First-principles data

LDA predicts that In2GaAlN4 (space group P3m1) has a theoretical smallest direct gap of 0.506 eV. HISS predicts that Pb4MgS5 (space group R-3m) (at 0.5 GPa) has a theoretical smallest direct gap of 1.213 eV. r2SCAN+D3(BJ) predicts that RbSrH2F (space group P4/mmm) has a theoretical smallest direct gap of 3.122 eV. HSE06 gives ordered In0.5Al0.5Sb (space group P3m1) (+1.5% biaxial strain in the (11-20) plane) a theoretical smallest direct gap of 0.667 eV.